First-principles data

[rev-vdW-DF2//r2SCAN+rVV10] clean tungsten (110) surface, reaction Ru(tmm)(CO)3 → C7H5O3Ru* + H* (by C-H scission; Ru(tmm)(CO)3 = tricarbonyl(trimethylenemethane)ruthenium) at a full inhibitor layer of butanethiol (bound by BuSH → C4H9* + S* + ½ H2; 2.7 per nm²), cell footprint 1.48 nm² (remark: not checked against measurements; the inhibitors move aside, over an unknown barrier): ΔE_rxn (separated reactants → adsorbed products) = -0.11 eV